Computed values

compound & space group & functional & calculated min. direct gap [eV] \\
\hline
FeTeSe & Pmn2$_{1}$ & DFT (PBE) & 0.597 \\